First-principles data

formula & system & theory & remark & infrared intensity (per cell, field normal to the surface) [km/mol] \\
\hline
hydroxylated α-cristobalite SiO$_{2}$(101) (single silanols, 4.9 OH/nm²) & band of the O-H stretch of hydrogen-bonded OH bonded to Hf and Si (one mode per cell) at the reacting site after the step O-HfCl3* + H2 → O-HfHCl2* + HCl (earlier: HfCl4 binds at O-H and loses Cl as HCl), slab model with a cell area of 1.6 nm² & GGA-PBEsol & not checked against measurements; the product may have lower forms & 0.3 \\